Tl2MgNpS4 in P2/m / r2SCAN+rVV10 / Mg–S nearest-neighbor distance 2.65 Å / Np–S nearest-neighbor distance 2.65 Å / Tl–S nearest-neighbor distance 3.18 Å
Zr5In3S in P63/mcm / r²SCAN / Zr–S nearest-neighbor distance 2.60 Å / Zr–In nearest-neighbor distance 2.98 Å
CrRhIr6 in P4/mmm / r²SCAN / Cr–Ir nearest-neighbor distance 2.69 Å / distance between nearest iridium atoms 2.69 Å / Rh–Ir nearest-neighbor distance 2.70 Å
SrAuGe3 in I4mm / r²SCAN / Au–Ge nearest-neighbor distance 2.56 Å / Sr–Ge nearest-neighbor distance 3.40 Å
A15 trichromium silicide / r²SCAN / distance between nearest chromium atoms 2.25 Å / Cr–Si nearest-neighbor distance 2.52 Å
KPaPuS4 in Imma / r2SCAN+rVV10 / Pa–S nearest-neighbor distance 2.72 Å / Pu–S nearest-neighbor distance 2.81 Å / K–S nearest-neighbor distance 2.97 Å
Ni4Cu3Ge in Pmma / r²SCAN / Ni–Cu nearest-neighbor distance 2.43 Å / Ni–Ge nearest-neighbor distance 2.46 Å
HfZrInC in P-3m1 / r²SCAN / Hf–C nearest-neighbor distance 2.28 Å / Zr–C nearest-neighbor distance 2.29 Å / Hf–In nearest-neighbor distance 3.14 Å